bare monoclinic-phase HfO₂ (1̄11) substrate, surface Hf atom (bonded to 6 O, and to S of the adsorbate; 1.3 Å below the adsorbate-free surface's top heavy atom) beside reacted MeSH (split into CH3S (on Hf) and H (on O)), 0.76 nm⁻² coverage by r2SCAN ΔSCF on r2SCAN+rVV10 geometries (remark: its lab check passed, but had no case like this; its calibration, in a metal, may not carry over; other products may be lower; less sure for a transition metal in a compound) => Hf 4f7/2 binding energy (referenced to the vacuum level of the adsorbate-free surface, calibrated to one measured line) 21.44 eV